Calculated properties

ordered Fe2Sb0.5P0.5 (P4mm, No. 99) was studied in GGA-PBE, where its magnetic moment equals 0.00 μ_B/atom.

Within GGA-PBE, Cr2SiO4 (Fddd, No. 70) (ε_[001] = +3%, uniaxial) is found to have a magnetic moment of 0.00 μ_B/atom.

Within PW91, FeNa2O3 (Cmc21, No. 36) (+0.5% (001) biaxial strain) is found to have a magnetic moment of 0.00 μ_B/atom.

Cr2OSe (P-4m2, No. 115) (ferromagnetic) was studied in SCAN, where its magnetic moment equals 1.47 μ_B/atom.

FeLi3B3O7 (P-1, No. 2) was studied in r2SCAN meta-GGA, where its magnetic moment equals 0.00 μ_B/atom.

Within DFT-LDA, RePt2SnS8 (Cm, No. 8) is found to have a magnetic moment of 0.04 μ_B/atom.

SrRuO3 (I4/mcm) (+1.6% biaxial strain in the (001) plane) was studied in DFT-LDA, where its magnetic moment equals 0.20 μ_B/atom. Measurements on unstrained SrRuO3 (GdFeO3-type orthorhombic perovskite, Pnma) find a saturation moment per atom of 0.32 μB (approximate).

CoY3B7 (Cmcm, No. 63) was studied in GGA-PBE, where its magnetic moment equals 0.00 μ_B/atom.

Pb3Fe2O8 (C2, No. 5) was studied in PBE+U, where its magnetic moment equals 0.65 μ_B/atom.

CrF2 (P21/c, No. 14) (+1.2% (100) biaxial strain) was studied in PBEsol+U, where its magnetic moment equals 1.33 μ_B/atom.

ordered Mg0.5Cd0.5CuO2 (Pm, No. 6) (+2.4% [010]/[100] shear strain) was studied in GGA-PBEsol, where its magnetic moment equals 0.14 μ_B/atom.

Within RPBE, a 2D sheet of VS2 (in-plane uniaxial ε = -1.5%, ⊥ shortest lattice translation) is found to have a magnetic moment of 0.32 μ_B/atom.

Ba2LaRuO6 (R-3) was studied in GGA-PBEsol, where its magnetic moment equals 0.30 μ_B/atom.

MnCaTe2 (C2/m, No. 12) (-2.25% uniaxial deformation along [010], cell otherwise fixed) was studied in revPBE, where its magnetic moment equals 0.00 μ_B/atom.

Within GGA-PBE, V2PbP4O14 (P-1, No. 2) (in the unit cell of CdV2P4O14) is found to have a magnetic moment of 0.19 μ_B/atom.

Within DFT-LDA, CoAg2Cu (R3m) (-2% uniaxial strain along [0001]) is found to have a magnetic moment of 0.38 μ_B/atom.